First-principles data

crystal  system  method  remark  result
elementary step CCHC(CC)CHCHCC* + * → CCHCCHCHCC* + C2* on Ru(0001)  -  optB88-vdW//rev-vdW-DF2  the same calculation in rev-vdW-DF2 missed its lab check  forward activation barrier from the adsorbed reactant 1.23 eV
F-transfer step from adsorbed Al(CH3)F2 to the Mo(110) surface, Al(CH3)F2* → Al(CH3)F* + F*  -  optB88-vdW//rev-vdW-DF2  the same calculation in rev-vdW-DF2 missed its lab check  forward activation barrier from the adsorbed reactant 0.58 eV; energy of the activated complex relative to the reactant in the gas phase -1.27 eV
reaction Rh(C2H4)2(acac)* → Rh(C2H4)2* + acac* on Rh(211) precovered with 11.2 B per nm²  1.78 nm² cell, acac: acetylacetonate  r2SCAN+rVV10//rev-vdW-DF2  the same calculation in rev-vdW-DF2 missed its lab check on clean surfaces' barriers; DFT didn't follow the whole path; the slab's lower magnetic state isn't used  forward activation barrier from the adsorbed reactant 0.64 eV; energy of the activated complex relative to the reactant in the gas phase -2.65 eV